First-principles data

formula  space group  case  theory  valence band maximum below the vacuum level [eV]
Cd₃ZnSe₃Te (0 1 0)  Cm, no. 8  10.7 Å thick  HSE06  6.13
RbH2OF  Pnma  (010) surface, 6.2 Å film  HISS  8.56